Task: estimate the r²SCAN + spin-orbit coupling result for electrons in SnGe3Te4 (space group Pmn21) (remark: The undoped crystal's own electrons and holes change the coefficient by 10 μV/K or more up to 10¹⁸ per cm³ at 600 K and up to 10¹⁹ at 900 K, and the second set's often at heavier doping and lower temperature too. Those values, of which some even have their sign reversed, hang on the gap, and on giving electrons and holes the same relaxation time. r2SCAN usually makes a gap too narrow. HSE06 gives these bands a gap of 0.64 eV).
Answer: highest power factor over relaxation time (with a coefficient of at least 100 microvolt per K, 300 K) 25 ×10¹⁰ W/(m K² s)

Task: estimate the r²SCAN + spin-orbit coupling result for conduction-band electrons in As4 Ca1 In2 Sr2 (space group C2/m, no. 12) (remark: The undoped crystal's own electrons and holes change the coefficient by 10 μV/K or more up to 10¹⁸ per cm³ at 600 K and up to 10¹⁹ at 900 K, and the second set's often at heavier doping and lower temperature too. Those values hang on the gap, and on giving electrons and holes the same relaxation time. r2SCAN usually makes a gap too narrow. HSE06 gives these bands a gap of 0.73 eV).
Answer: highest power factor over relaxation time (300 K) 9.6 ×10¹⁰ W/(m K² s), highest power factor over relaxation time (600 K) 24 ×10¹⁰ W/(m K² s) and highest power factor over relaxation time (900 K) 37 ×10¹⁰ W/(m K² s)